transition-state theory on ωB97M-V//r2SCAN+rVV10 run on amorphous Si3N4 surface with 4.3 NH2 nm⁻² and 4.3 NH nm⁻², reaction N-H* + HfCp2Me2 → N-Hf(C5H5)2Me* + CH4 (HfCp2Me2 = bis(cyclopentadienyl)dimethylhafnium) at a full inhibitor layer of acetylacetone (enol) (bound by Hacac + NH2* → C5H7O2* + NH3; 3.4 per nm²), less one molecule per cell,, in-plane cell area 1.16 nm², pressure of the gas 10 Pa (remark: not checked against measurements; its edge-sharing tetrahedra may be unusually reactive; one patch of a glass that a learned potential made; the slab has a lower form; with estimated vibrations) finished: common logarithm of the net per-site reaction rate in s⁻¹ at 150 °C, competition from other reactions ignored = -24.3, common logarithm of the net per-site reaction rate in s⁻¹ at 250 °C, competition from other reactions ignored = -20.3, common logarithm of the net per-site reaction rate in s⁻¹ at 350 °C, competition from other reactions ignored = -17.5
transition-state theory on optB88-vdW//r2SCAN+rVV10 run on clean Ru(0001) surface, reaction C6H17N2Si* + H2O → SiMe2(NMe2)2 + OH* at a full inhibitor layer of bis(dimethylamino)dimethylsilane (bound by SiMe2(NMe2)2 → SiC6H17N2* + ½ H2; 1.9 per nm²), in-plane cell area 1.57 nm², pressure of the gas 10 Pa (remark: r2SCAN+rVV10 missed its lab check on layers' densities and losses; the loss may only thin the layer; the reference surface relaxed to a lower form) finished: common logarithm of the net per-site reaction rate in s⁻¹ at 150 °C, competition from other reactions ignored = -3.7, common logarithm of the net per-site reaction rate in s⁻¹ at 250 °C, competition from other reactions ignored = -2.8, common logarithm of the net per-site reaction rate in s⁻¹ at 350 °C, competition from other reactions ignored = -2.1, common logarithm of the net per-site reaction rate in s⁻¹ at 450 °C, competition from other reactions ignored = -1.7
transition-state theory on HSE06-D3(BJ)//r2SCAN+rVV10 run on Si(100) (2×1) reconstructed surface with every dimer atom capped by one H, reaction Hf(MeCp)2Me2 → Hf(MeCp)2Me* + Me* (opening one of the surface's Si-Si bonds; Hf(MeCp)2Me2 = dimethylbis(methylcyclopentadienyl)hafnium), in-plane cell area 1.18 nm², pressure of the gas 10 Pa (remark: r2SCAN+rVV10 missed its lab check on sticking probabilities; a lower path may exist; a structure isn't fully relaxed; crowded by its periodic images; the product can fall back, so it assumes a further step that takes 1 s; with estimated vibrations) finished: common logarithm of the net per-site reaction rate in s⁻¹ at 150 °C, competition from other reactions ignored = -15.4, common logarithm of the net per-site reaction rate in s⁻¹ at 250 °C, competition from other reactions ignored = -12.8, common logarithm of the net per-site reaction rate in s⁻¹ at 350 °C, competition from other reactions ignored = -11.1, common logarithm of the net per-site reaction rate in s⁻¹ at 450 °C, competition from other reactions ignored = -11.1
transition-state theory on rev-vdW-DF2//r2SCAN+rVV10 run on hydroxylated monoclinic ZrO2(-111), with 4.5 bridging OH per nm², reaction EtOH → OEt* + H* (by O-H scission; EtOH = ethanol), 1.33 nm² cell, gas at 10 Pa (remark: this method missed its lab check on sticking probabilities; a lower path may exist; includes a rearrangement of the surface; the product can fall back, so it assumes a further step that takes 1 s; with estimated vibrations) finished: common logarithm of the net per-site reaction rate in s⁻¹ at 150 °C, competition from other reactions ignored = -4.6, common logarithm of the net per-site reaction rate in s⁻¹ at 250 °C, competition from other reactions ignored = -5.0, common logarithm of the net per-site reaction rate in s⁻¹ at 350 °C, competition from other reactions ignored = -6.2, common logarithm of the net per-site reaction rate in s⁻¹ at 450 °C, competition from other reactions ignored = -7.0
transition-state theory on rev-vdW-DF2//r2SCAN+rVV10 run on clean W(110) surface, reaction C2H5S* → C2H4 + SH* at a full inhibitor layer of diethyl sulfide (bound by Et2S → C2H5S* + C2H5*; 2.7 per nm²), lateral cell area: 1.48 nm² (remark: r2SCAN+rVV10 missed its lab check on layers' densities and losses; a higher saddle may lie on the way; the loss may only thin the layer; with estimated vibrations) finished: common logarithm of the net per-site reaction rate in s⁻¹ at 150 °C, competition from other reactions ignored = -2.7, common logarithm of the net per-site reaction rate in s⁻¹ at 250 °C, competition from other reactions ignored = 0.4, common logarithm of the net per-site reaction rate in s⁻¹ at 350 °C, competition from other reactions ignored = 2.5, common logarithm of the net per-site reaction rate in s⁻¹ at 450 °C, competition from other reactions ignored = 4.0
transition-state theory on rev-vdW-DF2//r2SCAN+rVV10 run on amorphous TiO2 surface with 4.1 OH groups per nm² after bis(ethylcyclopentadienyl)ruthenium reacts with O-H* to form O-Ru(EtCp)* and release ethylcyclopentadiene, reaction Ru(EtCp)* + H2 → RuH* + EtCpH, in-plane cell area 1.46 nm², pressure of the gas 10 Pa (remark: not checked against measurements; a lower path may exist; includes a rearrangement of the surface; one patch of a glass that a learned potential made; other bonds change too; the adsorbed molecule has a nearly broken bond; the saddle may be that of another motion; with estimated vibrations) finished: common logarithm of the net per-site reaction rate in s⁻¹ at 150 °C, competition from other reactions ignored = -41.3, common logarithm of the net per-site reaction rate in s⁻¹ at 250 °C, competition from other reactions ignored = -32.9, common logarithm of the net per-site reaction rate in s⁻¹ at 350 °C, competition from other reactions ignored = -27.2, common logarithm of the net per-site reaction rate in s⁻¹ at 450 °C, competition from other reactions ignored = -23.1
transition-state theory on rev-vdW-DF2//r2SCAN+rVV10 run on bare Pt(111), reaction [C5H6O2]H* + Hf(NMe2)4 → [C5H6O2]Hf(NMe2)3* + HNMe2 (Hf(NMe2)4 = tetrakis(dimethylamido)hafnium) at a full inhibitor layer of acetylacetone (enol) (bound by Hacac → C5H7O2* + ½ H2; 2.4 per nm²), 1.67 nm² cell, gas at 10 Pa (remark: not checked against measurements; with estimated vibrations) finished: common logarithm of the net per-site reaction rate in s⁻¹ at 150 °C, competition from other reactions ignored = 1.0, common logarithm of the net per-site reaction rate in s⁻¹ at 250 °C, competition from other reactions ignored = -0.4, common logarithm of the net per-site reaction rate in s⁻¹ at 350 °C, competition from other reactions ignored = -1.3
transition-state theory on optB88-vdW//r2SCAN+rVV10 run on amorphous SiO2 with 4.1 OH per nm², reaction [C2H3O2]* + HfI4 → I* + [C2H3O2]HfI3 at a full inhibitor layer of acetic acid (bound by AcOH + OH* → C2H3O2* + H2O; 3.4 per nm²), 1.45 nm² cell, gas at 10 Pa (remark: not checked against measurements; one patch of a glass that a learned potential made; the slab has a lower form; with estimated vibrations) finished: common logarithm of the net per-site reaction rate in s⁻¹ at 150 °C, competition from other reactions ignored = -8.9, common logarithm of the net per-site reaction rate in s⁻¹ at 250 °C, competition from other reactions ignored = -5.0, common logarithm of the net per-site reaction rate in s⁻¹ at 350 °C, competition from other reactions ignored = -4.0
transition-state theory on ωB97M-V//r2SCAN+rVV10 run on OH-terminated amorphous HfO2 (6.7 OH nm⁻²), reaction [C2F3O2]* + HfCp(NMe2)3 → NMe2* + [C2F3O2]Hf(C5H5)(NMe2)2* (HfCp(NMe2)3 = (cyclopentadienyl)tris(dimethylamido)hafnium) at a full inhibitor layer of CF3COOH (bound by CF3COOH + OH* → C2O2F3* + H2O; 4.2 per nm²), in-plane cell area 1.19 nm², pressure of the gas 10 Pa (remark: not checked against measurements; an unconfirmed saddle; one patch of a glass that a learned potential made; the product can fall back, so it assumes a further step that takes 1 s; with estimated vibrations) finished: common logarithm of the net per-site reaction rate in s⁻¹ at 150 °C, competition from other reactions ignored = -14.1, common logarithm of the net per-site reaction rate in s⁻¹ at 250 °C, competition from other reactions ignored = -14.8, common logarithm of the net per-site reaction rate in s⁻¹ at 350 °C, competition from other reactions ignored = -15.3
transition-state theory on optB88-vdW//r2SCAN+rVV10 run on AlN(0001), with NH2 on three in four of the top Al atoms and NH3 on the rest, reaction Hacac → C5H7O2* + H* (Hacac = acetylacetone (enol)), 1.00 nm² cell, gas at 10 Pa (remark: r2SCAN+rVV10 missed its lab check on sticking probabilities; from a constrained structure, not a true saddle; the polar slab has an unscreened field; the product can fall back, so it assumes a further step that takes 1 s; with estimated vibrations) finished: common logarithm of the net per-site reaction rate in s⁻¹ at 150 °C, competition from other reactions ignored = -6.1, common logarithm of the net per-site reaction rate in s⁻¹ at 250 °C, competition from other reactions ignored = -7.4, common logarithm of the net per-site reaction rate in s⁻¹ at 350 °C, competition from other reactions ignored = -8.3, common logarithm of the net per-site reaction rate in s⁻¹ at 450 °C, competition from other reactions ignored = -8.9
transition-state theory on r2SCAN+rVV10 run on bare Mo(110), reaction Mo(cht)(CO)3 → Mo(cht)(CO)3* (between the inhibitors; Mo(cht)(CO)3 = tricarbonyl(cycloheptatriene)molybdenum) at a full inhibitor layer of bis(dimethylamino)dimethylsilane (bound by SiMe2(NMe2)2 → SiC6H17N2* + ½ H2; 2.0 per nm²), 1.54 nm² cell, gas at 10 Pa (remark: not checked against measurements; from a constrained structure, not a true saddle; the inhibitors move aside, over an unknown barrier; the top may be a constrained point on the way into the layer; with estimated vibrations) finished: common logarithm of the net per-site reaction rate in s⁻¹ at 150 °C, competition from other reactions ignored = -6.8, common logarithm of the net per-site reaction rate in s⁻¹ at 250 °C, competition from other reactions ignored = -6.2, common logarithm of the net per-site reaction rate in s⁻¹ at 350 °C, competition from other reactions ignored = -5.7
transition-state theory on r2SCAN+rVV10 run on OH-terminated amorphous Al2O3 (7.2 OH nm⁻²), reaction MoCl5 → MoCl4* + Cl* at a full inhibitor layer of acetic acid (bound by AcOH + OH* → C2H3O2* + H2O; 5.4 per nm²), in-plane cell area 1.11 nm², pressure of the gas 10 Pa (remark: not checked against measurements; from a constrained structure, not a true saddle; one patch of a glass that a learned potential made; the final products' energy is unknown; the reference layer relaxed to a lower form; the slab has a lower form; with estimated vibrations) finished: common logarithm of the net per-site reaction rate in s⁻¹ at 250 °C, competition from other reactions ignored = -28.9, common logarithm of the net per-site reaction rate in s⁻¹ at 400 °C, competition from other reactions ignored = -23.0, common logarithm of the net per-site reaction rate in s⁻¹ at 550 °C, competition from other reactions ignored = -19.2
transition-state theory on ωB97M-V//r2SCAN+rVV10 run on Si0.5Ge0.5(100)(2×1) at 1 ML H coverage (one H on each dimer atom), reaction SiH3Me → SiH2Me* + H* (opening one of the surface's Si-Ge bonds; SiH3Me = methylsilane), in-plane cell area 1.22 nm², pressure of the gas 10 Pa (remark: r2SCAN+rVV10 missed its lab check on sticking probabilities; one random arrangement of the alloy; with estimated vibrations) finished: common logarithm of the net per-site reaction rate in s⁻¹ at 150 °C, competition from other reactions ignored = -19.5, common logarithm of the net per-site reaction rate in s⁻¹ at 250 °C, competition from other reactions ignored = -15.4, common logarithm of the net per-site reaction rate in s⁻¹ at 350 °C, competition from other reactions ignored = -12.5, common logarithm of the net per-site reaction rate in s⁻¹ at 450 °C, competition from other reactions ignored = -10.5
transition-state theory on r2SCAN+rVV10 run on amorphous Ta2O5 with 4.7 OH per nm², reaction O-H* + Ru(tmm)(CO)3 → O-Ru(CO)3(tmm·H)* (Ru(tmm)(CO)3 = tricarbonyl(trimethylenemethane)ruthenium) at a full inhibitor layer of bis(dimethylamino)dimethylsilane (bound by SiMe2(NMe2)2 + H* → SiC4H12N* + C2H7N; 3.1 per nm²), less one molecule per cell,, 1.27 nm² cell, gas at 10 Pa (remark: not checked against measurements; from a constrained structure, not a true saddle; one patch of a glass that a learned potential made; the product can fall back, so it assumes a further step that takes 1 s; the slab has a lower form; with estimated vibrations) finished: common logarithm of the net per-site reaction rate in s⁻¹ at 150 °C, competition from other reactions ignored = -10.6, common logarithm of the net per-site reaction rate in s⁻¹ at 250 °C, competition from other reactions ignored = -11.3, common logarithm of the net per-site reaction rate in s⁻¹ at 350 °C, competition from other reactions ignored = -11.8
transition-state theory on HSE06-D3(BJ)//r2SCAN+rVV10 run on Cu2O(100) with 5.6 bridging OH per nm² (a model of copper's native oxide), reaction O-H* + Ru(tmm)(CO)3 → O-Ru(CO)3(tmm·H)* (Ru(tmm)(CO)3 = tricarbonyl(trimethylenemethane)ruthenium) at a full inhibitor layer of 3-hexyne (bound by hexyne + H* → C6H11*; 2.8 per nm²), 1.43 nm² cell, gas at 10 Pa (remark: not checked against measurements; the product can fall back, so it assumes a further step that takes 1 s; with estimated vibrations) finished: common logarithm of the net per-site reaction rate in s⁻¹ at 150 °C, competition from other reactions ignored = -38.4, common logarithm of the net per-site reaction rate in s⁻¹ at 250 °C, competition from other reactions ignored = -33.7, common logarithm of the net per-site reaction rate in s⁻¹ at 350 °C, competition from other reactions ignored = -30.5
transition-state theory on r2SCAN+rVV10 run on bare C54-TiSi2(001), reaction Hacac → acac* + H* (by O-H scission; Hacac = acetylacetone (enol)), 1.57 nm² cell, gas at 10 Pa (remark: this method missed its lab check on sticking probabilities; assumes that the H is carried off; other bonds change too; the slab has a lower form) finished: common logarithm of the net per-site reaction rate in s⁻¹ at 150 °C, competition from other reactions ignored = 3.4, common logarithm of the net per-site reaction rate in s⁻¹ at 250 °C, competition from other reactions ignored = 4.3, common logarithm of the net per-site reaction rate in s⁻¹ at 350 °C, competition from other reactions ignored = 4.3, common logarithm of the net per-site reaction rate in s⁻¹ at 450 °C, competition from other reactions ignored = 4.3
transition-state theory on r2SCAN+rVV10 run on OH-terminated a-WO3 (4.1 OH/nm²) as a model for tungsten native oxide, reaction OH* + BuPO3H2 → O2P(OH)Bu* + H2O (BuPO3H2 = butylphosphonic acid), in-plane cell area 1.46 nm², pressure of the gas 10 Pa (remark: this method missed its lab check on sticking probabilities; an upper limit; from a constrained structure, not a true saddle; one patch of a glass that a learned potential made; with estimated vibrations) finished: common logarithm of the net per-site reaction rate in s⁻¹ at 150 °C, competition from other reactions ignored = -0.5, common logarithm of the net per-site reaction rate in s⁻¹ at 250 °C, competition from other reactions ignored = 1.7, common logarithm of the net per-site reaction rate in s⁻¹ at 350 °C, competition from other reactions ignored = 1.3, common logarithm of the net per-site reaction rate in s⁻¹ at 450 °C, competition from other reactions ignored = 0.6
transition-state theory on r2SCAN+rVV10 run on bare TiN(100) surface, reaction [C2H6N]* + MoCp2H2 → H* + [C2H6N]MoH(C5H5)2 (MoCp2H2 = bis(cyclopentadienyl)dihydridomolybdenum) at a full inhibitor layer of bis(dimethylamino)dimethylsilane (bound by SiMe2(NMe2)2 → SiC4H12N* + C2H6N*; 1.1 per nm²), in-plane cell area 1.78 nm², pressure of the gas 10 Pa (remark: not checked against measurements; from a constrained structure, not a true saddle; its electronic state is in doubt; the true top may be higher; with estimated vibrations) finished: common logarithm of the net per-site reaction rate in s⁻¹ at 150 °C, competition from other reactions ignored = -26.2, common logarithm of the net per-site reaction rate in s⁻¹ at 250 °C, competition from other reactions ignored = -21.3, common logarithm of the net per-site reaction rate in s⁻¹ at 350 °C, competition from other reactions ignored = -18.0